Simulation summary

PET-OMAD-S (machine-learned potential) gives the (101̄0) Nb₂C surface in P3̄m1, trigonal (film 16.3 angstroms in thickness) a γ_surf of 2.93 J/m².

PET-OMat-S (machine-learned potential) predicts that the (111) bcc Fe surface (film 7.4 angstroms in thickness) has a γ_surf of 2.77 J/m². Measurements on Fe (δ, Im-3m) find a mean surface energy of 2.22 J/m² (high temperature, printed temperature unit doubtful).

SCAN gives the (100) B₃NP₂ surface in Imm2, orthorhombic (film 4.5 angstroms in thickness) (remark: doubtful: it includes the strain energy of another functional's geometry) a γ_surf of 1.59 J/m².

SevenNet-0 (machine-learned potential) gives the (001) ScAlO₃ surface in C2/m, monoclinic (film 12.8 angstroms in thickness) a γ_surf of 0.89 J/m².

PET-OMat-S (machine-learned potential) predicts that the (110) surface of HfSiO4 in I41/amd (7.0 Å film) has a γ_surf of 1.22 J/m².

revTPSS gives the (112̄0) BAlP₂ surface in R3m, rhombohedral (film 8.8 angstroms in thickness) (remark: doubtful: it includes the strain energy of another functional's geometry) a γ_surf of 0.65 J/m².

MACE-MPA-0 (machine-learned potential) predicts that the (010) MoPAs surface in Cmc2₁, orthorhombic (film 5.8 angstroms in thickness) has a γ_surf of 0.76 J/m².

GGA-PBE predicts that the (11-20) surface of ZrSiC2 in P63mc (8.4 Å film) (remark: doubtful: it includes the strain energy of another functional's geometry) has a γ_surf of 1.29 J/m².